formula & symmetry & case & functional & remark & result \\
\hline
Cd3HgMgTe5 & Cm & (010) surface plane, 6.9 Å film & DFT-r2SCAN & - & surface energy per unit area 0.29 J/m^2 \\
Al2GaIn3P6 & Cm & neutral missing phosphorus atom (v_P) (site 6 of 6), 36-atom cell & DFT-HSE06 & doubtful: a hybrid seldom loses a moment, so this one has probably kept a false state from its start & computed max. energy gap near EF 1.131 eV; computed HOMO-LUMO energy gap ΔEHL 0.000 eV; total spin magnetic moment of the cell 0.000 μB; maximum atom-resolved spin moment 0.000 μB \\